DFT results

formula & case & theory & Cl height change z(10.64 fs) − z(0) [Å] & Cl height change z(23.57 fs) − z(0) [Å] & Cl height change z(39.36 fs) − z(0) [Å] & Cl height change z(58.95 fs) − z(0) [Å] & Cl height change z(78.18 fs) − z(0) [Å] \\
\hline
initially bare Cu(111), then modified (added Cl: 18.2 per nm²) & recoil ejection of Cl from the surface, kick along the outward normal to the Cl atom, which has 2 Cl-Cu bonds to the surface and is outermost, 0.66 nm² cell at 0 K, one trajectory after a recoil of 4.337 eV & r²SCAN molecular dynamics & 0.50 & 1.03 & 1.56 & 2.07 & 2.50 \\